DFT results

With DFT-HSE06, we obtain for a thin (110)-oriented layer of Au1 La3 Zn2 (thickness ≈ 8 Å, Hg substituted for the outermost Au) an electron work function of 3.29 eV.

Calculations on the Ir2 Mg2 Si1(100) surface (space group P4/mbm) (9.1 Å thin film) with r²SCAN+SOC yield an electron work function of 4.00 eV.

With DFT-r2SCAN, we obtain for the S3 Sr1 Y2(11-20) surface (space group P-3m1) (4.0 Å thin film) an electron work function of 2.22 eV.

Calculations on the (100) surface of Zr2PtGa2 (space group P4/mbm) (6.5 Å film) with DFT-HSE06 yield an electron work function of 3.55 eV.